Simulation summary

With DFT-HSE06, we obtain for Co2PdRu2Mn (P4mm) (remark: not the ground state) a magnetization M of 1.92 Bohr magnetons per atom. With DFT-PBEsol, we obtain for NdBiO2Te (P21/m) an average volume per atom of 21.6 A^3/atom. Calculations on Co4Pd3Ni3 (P3m1) (-1% uniaxial strain along [11-20]) with DFT-HSE06 yield a magnetization M of 1.13 Bohr magnetons per atom. With SCAN+rVV10, we obtain for Zr5Hf3C4S2O2 (Pm) (remark: doubtful: it includes the strain energy of another functional's geometry) an enthalpy of formation of -1.75 eV per atom.